First-principles data

With HSE, we obtain for Na3AgTe (P63/m) a formation energy of -0.52 eV per atom. With rVV10, we obtain for ordered GaI<sub>0.5</sub>Br<sub>0.5</sub> (C2/m) a formation energy of -0.67 eV per atom. With DFT-LDA, we obtain for Ba<sub>2</sub>OTe (P4/nmm) a formation energy of -2.32 eV per atom. With r²SCAN, we obtain for spinel magnesium scandium selenide a formation energy of -1.84 eV per atom. With MS0, we obtain for TaNb<sub>2</sub>Al (P4/mmm) a formation energy of -0.17 eV per atom. Calculations on LiVPd<sub>2</sub> (P4/mmm) with r²SCAN yield a formation energy of -0.29 eV per atom. Calculations on Be3Hg5S6Se2 (P3m1) with PET-OMat-S (machine-learned potential) yield a formation energy of -0.31 eV per atom. With GGA-PBEsol, we obtain for Sr2Ca2Mg2SbAsP2 (Cm) a formation energy of -1.04 eV per atom. With MACE-MPA-0 (machine-learned potential), we obtain for PbBeSnTe<sub>3</sub> (Imm2) a formation energy of -0.13 eV per atom. With HSE, we obtain for MgLaAg<sub>2</sub>Zn<sub>2</sub> (P-3m1) a formation energy of -0.26 eV per atom. Calculations on NiPtAs<sub>2</sub> (P-3m1) with RPA@r2SCAN yield a formation energy of -0.26 eV per atom. With OFR2, we obtain for YCuSi (P-6m2) (remark: doubtful: it relaxed to a cell whose proportions differ from the given one's by over 8%) a formation energy of -0.70 eV per atom.